According to optB86b-vdW, a HfSSe monolayer on a GaSe monolayer in AbbA CbA stacking, with HfSSe ordered S-Hf-Se from the bottom (sites labeled bottom to top, uppercase for anions and lowercase for cations, strained to the same lattice parameter) (remark: not checked against measurements; sensitive to the choice of valence shells) has an energy difference from the AbbA BaC stacking order of -13.02 meV per unit cell and an interlayer separation measured between the facing planes of atoms of 3.080 Å.
According to optB86b-vdW, an antiparallel bilayer of CdI2-type ZnBr2 on GaSe in AbbA AcB stacking (sites lettered from the bottom, anions in capitals, strained to a common lattice) (remark: not checked against measurements; sensitive to the choice of valence shells) has an energy difference from the AbbA BaC stacking order of 61.03 meV per unit cell and an interlayer separation measured between the facing planes of atoms of 3.827 Å.
According to LDA, a bilayer of PtSSe (Se-Pt-S from the bottom) on GaS midway between AbbA BaC and AbbA CbA stacking (sites labeled bottom to top, uppercase for anions and lowercase for cations, strained to the same lattice parameter) (remark: not checked against measurements) has an energy difference from the AbbA BaC stacking order of 16.06 meV per unit cell, an interlayer separation measured between the facing planes of atoms of 3.149 Å and a potential step ΔV (upper minus lower vacuum) of -786.1 mV.